DFT (r2SCAN) predicts that CaCl2F8 (space group P4/mcc) has a magnetic moment of 0.0 μ_B/atom.
DFT (r2SCAN) gives RbCl2 (space group I4/mmm) a magnetic moment of 0.0 μ_B/atom.
r²SCAN+rVV10 gives Mo2Sc3Rb5S10 (space group C2/m) a magnetic moment of 0.0 μ_B/atom.
DFT (r2SCAN) gives Mn2Ca10N7 (space group P-3m1) a magnetic moment of 0.0 μ_B/atom.
hybrid DFT (HSE06) gives BeNaP (space group P4/nmm) a magnetic moment of 0.0 μ_B/atom.
rev-vdW-DF2 gives Si2O3BrCl (space group P1) a magnetic moment of 0.0 μ_B/atom.
hybrid DFT (HSE06) predicts that TiSrLi2O4 (space group P3_121) has a magnetic moment of 0.0 μ_B/atom.
r²SCAN+U gives Ca2NiO2(PO4) (space group Cmc21) a magnetic moment of 0.0 μ_B/atom.
DFT (r2SCAN) predicts that Ag2O5C (space group Imm2) has a magnetic moment of 0.0 μ_B/atom.
r²SCAN+rVV10 gives Ta3BN (space group Pnma) a magnetic moment of 0.0 μ_B/atom.
DFT (r2SCAN) predicts that AgZn2(PO4)2 (space group Pmna) has a magnetic moment of 0.0 μ_B/atom.
r²SCAN+rVV10 gives PdGeS (space group Cc) a magnetic moment of 0.0 μ_B/atom.